DFT results

Within HSE06, Lu3Cu2AgO6 in #12 is found to have a mean distance from Cu to its 2 nearest neighbours of 1.847 Å and a mean distance from Ag to its 2 nearest neighbours of 2.014 Å.